Simulation summary

[r2SCAN meta-GGA] tetragonal Tl3Ta3O10 (#141): magnetic moment per atom = 0.0 μB/atom